Crystal & Symmetry & Case & Theory & Remark & Result \\
\hline
Sn₂SiGe₃ & No. 156 & indium incorporated on the tin sublattice (In(Sn)) (next to 4 Sn), 1/12 substitution & revPBE & - & calculated gap between the highest occupied and lowest unoccupied levels 0.000 eV \\
Mg₂HgS₂Se & No. 156 & bismuth incorporated on the selenium sublattice (Bi(Se)), 1/4 substitution & DFT-HSE06 & - & calculated gap between the highest occupied and lowest unoccupied levels 0.000 eV \\
In₂GaN₃ & No. 156 & neutral vacant gallium site (Va(Ga)) (site 1 of 2), simulation box of 36 atoms & DFT-PBEsol & doubtful: the moment doesn't fit the electron count, so bands are partly filled on this k-mesh & calculated gap between the highest occupied and lowest unoccupied levels 0.000 eV \\
SrMgSe₂ & No. 166 & neutral vacant selenium site (Va(Se)), -1.5% biaxial strain in the (0001) plane (cubic {111}), 28-atom supercell & HSE06@PBE & - & calculated gap between the highest occupied and lowest unoccupied levels 1.312 eV \\
ordered In₀.₇₅Al₀.₂₅N & No. 160 & oxygen incorporated on the nitrogen sublattice (O(N)) (site 1 of 4), 1/16 substitution & revTPSS & - & calculated gap between the highest occupied and lowest unoccupied levels 0.000 eV \\
ordered Sn₀.₁₂₅Si₀.₈₇₅ & No. 115 & gallium incorporated on the silicon sublattice (Ga(Si)) (site 3 of 4), 1/28 substitution & WC & - & calculated gap between the highest occupied and lowest unoccupied levels 0.000 eV \\
Li₂BiNbO₆ & No. 148 & - & WC & - & calculated gap between the highest occupied and lowest unoccupied levels 1.111 eV \\
beta-MoSi₂ & - & neutral vacant molybdenum site (Va(Mo)), simulation box of 27 atoms & optB88-vdW & - & calculated gap between the highest occupied and lowest unoccupied levels 0.000 eV \\
ordered Si₀.₁₂₅Ge₀.₈₇₅ & No. 156 & indium incorporated on the germanium sublattice (In(Ge)) (site 6 of 7), 1/63 substitution & DFT (LDA) & - & calculated gap between the highest occupied and lowest unoccupied levels 0.000 eV \\
PbAs2Se2Te2 & R-3m & neutral As-on-Pb antisite, 28-atom cell & DFT (LDA) & doubtful & calculated gap between the highest occupied and lowest unoccupied levels 0.000 eV \\
Hg2STe & P3m1 & Ga substituting for Hg (next to 1 S and 3 Te), 1 in 18 & DFT-PBEsol & - & calculated gap between the highest occupied and lowest unoccupied levels 0.000 eV \\
ordered Ge₀.₁₂₅Si₀.₈₇₅C & No. 156 & phosphorus incorporated on the silicon sublattice (P(Si)) (site 7 of 7), dopant: P, 14.3% & DFT-r2SCAN & - & calculated gap between the highest occupied and lowest unoccupied levels 0.000 eV \\
rhombohedral Al4C3 & R-3m & neutral C vacancy (6-fold site), under -1.5% of biaxial strain in the (0001) plane, 28-atom cell & BLYP & - & calculated gap between the highest occupied and lowest unoccupied levels 0.000 eV \\
corundum-type Rh₂O₃ & - & neutral vacant rhodium site (Va(Rh)), simulation box of 40 atoms & HSEsol & - & calculated gap between the highest occupied and lowest unoccupied levels 1.073 eV; M_tot per cell 3 μ_B; maximum atom-resolved spin moment 0.357 μ_B \\
ordered Sn₀.₅Ge₀.₅ & No. 186 & - & DFT-PBEsol & - & calculated gap between the highest occupied and lowest unoccupied levels 0.000 eV \\
Te-I & - & neutral hydrogen interstitial (Hᵢ), simulation box of 27 atoms & PBE+D4 & - & calculated gap between the highest occupied and lowest unoccupied levels 0.000 eV \\
In2CS & R3m & Zn substituting for In (4-fold site), 1 in 14 & DFT-PBE & doubtful: the moment doesn't fit the electron count, so bands are partly filled on this k-mesh & calculated gap between the highest occupied and lowest unoccupied levels 0.000 eV \\
NbP & No. 109 & - & DFT-PBE & - & calculated gap between the highest occupied and lowest unoccupied levels 0.000 eV \\
KAlSb₄ & No. 62 & tellurium incorporated on the antimony sublattice (Te(Sb)) (site 3 of 4), dopant: Te, 6.25% & DFT-PBE & - & calculated gap between the highest occupied and lowest unoccupied levels 0.000 eV \\
ordered In₀.₈₇₅Ga₀.₁₂₅N & No. 156 & - & r2SCAN+D3(BJ) & - & calculated gap between the highest occupied and lowest unoccupied levels 0.152 eV \\
SnGe₃Si₈ & No. 1 & neutral vacant silicon site (Va(Si)) (site 4 of 8), simulation box of 24 atoms & DFT-PBE & - & calculated gap between the highest occupied and lowest unoccupied levels 0.000 eV \\
SrTiO₃ & No. 99 & iron incorporated on the titanium sublattice (Fe(Ti)), doped with 12.5% iron and biaxially strained by -0.8% in the (001) plane & DFT-HSE06 & - & calculated gap between the highest occupied and lowest unoccupied levels 0.000 eV; M_tot per cell 2 μ_B; maximum atom-resolved spin moment 1.707 μ_B \\
Ga₅AlP₃Sb₃ & No. 156 & neutral vacant gallium site (Va(Ga)) (site 4 of 5), simulation box of 36 atoms & DFT-HSE06 & doubtful: the step to a band edge, which was taken from another method's bands, may not hold here & calculated gap between the highest occupied and lowest unoccupied levels 0.000 eV \\
ZnWO₄ & No. 13 & copper incorporated on the zinc sublattice (Cu(Zn)), 1/4 substitution & DFT-HSE06 & - & calculated gap between the highest occupied and lowest unoccupied levels 2.952 eV; M_tot per cell 1 μ_B; maximum atom-resolved spin moment 0.798 μ_B \\
beta-Si₃N₄ & No. 176 & neutral nitrogen interstitial (Nᵢ), simulation box of 28 atoms & HSE06@PBE & - & calculated gap between the highest occupied and lowest unoccupied levels 2.211 eV; M_tot per cell 1 μ_B; maximum atom-resolved spin moment 0.162 μ_B \\
HfPtSi & No. 62 & aluminum incorporated on the silicon sublattice (Al(Si)), 1/8 substitution & DFT-PBE & - & calculated gap between the highest occupied and lowest unoccupied levels 0.000 eV \\
SnGe3 & P3m1 & neutral Ge vacancy (site 3 of 6), 32-atom cell & PW91 & - & calculated gap between the highest occupied and lowest unoccupied levels 0.000 eV \\
ordered Ga₁.₅Al₀.₅NP & No. 156 & - & DFT-HSE06 & doubtful: the step to a band edge, which was taken from another method's bands, may not hold here & calculated gap between the highest occupied and lowest unoccupied levels 0.000 eV \\
Al₂NP & No. 160 & sulfur incorporated on the phosphorus sublattice (S(P)), dopant: S, 14.3% & DFT-r2SCAN & - & calculated gap between the highest occupied and lowest unoccupied levels 0.000 eV \\
InTe & No. 140 & neutral vacant indium site (Va(In)) (10-fold site), simulation box of 32 atoms & LAK & - & calculated gap between the highest occupied and lowest unoccupied levels 0.000 eV \\
Mo4Se7Te & P3m1 & neutral Te-on-Mo antisite (site 4 of 4), 48-atom cell & DFT-HSE06 & doubtful: the step to a band edge, which was taken from another method's bands, may not hold here & calculated gap between the highest occupied and lowest unoccupied levels 0.000 eV \\
H4NF & P63mc & neutral H vacancy (site 2 of 2), 36-atom cell & HSE06@PBE & - & calculated gap between the highest occupied and lowest unoccupied levels 4.314 eV; M_tot per cell 1 μ_B; maximum atom-resolved spin moment 0.343 μ_B \\